Computed values

monoclinic LaGaGe2O7 (#14) by r²SCAN → La 5d PDOS per atom integrated over occupied states 1.1, band center ε_5d − E_VBM of occupied La states -2.60 eV, La 4f PDOS per atom integrated over occupied states 0.2, band center ε_4f − E_VBM of occupied La states -1.77 eV, Ga 4s PDOS per atom integrated over occupied states 0.5, band center ε_4s − E_VBM of occupied Ga states -5.98 eV
rhombohedral Sr2HgI4 (#166) by r2SCAN+rVV10 → Hg 5d PDOS per atom integrated over occupied states 10, band center ε_5d − E_VBM of occupied Hg states -3.94 eV, I 5p PDOS per atom integrated over occupied states 5.7, band center ε_5p − E_VBM of occupied I states -1.73 eV
tetragonal Fr4FeSbCl12 (#123) by r2SCAN+U+rVV10 → Fe 3d PDOS per atom integrated over occupied states 5.8, band center ε_3d − E_VBM of occupied Fe states -5.56 eV, Sb 5s PDOS per atom integrated over occupied states 1.3, band center ε_5s − E_VBM of occupied Sb states -11.34 eV, Sb 5p PDOS per atom integrated over occupied states 2.2, Cl 3p PDOS per atom integrated over occupied states 5.5
rhombohedral Ni4CuZn3 (#166) by r²SCAN → Ni 3d PDOS per atom integrated over occupied states 9.1, occupied Ni 3d band centre relative to E_F -1.82 eV, Cu 3d PDOS per atom integrated over occupied states 9.8, occupied Cu 3d band centre relative to E_F -2.99 eV, Zn 3d PDOS per atom integrated over occupied states 10, occupied Zn 3d band centre relative to E_F -7.45 eV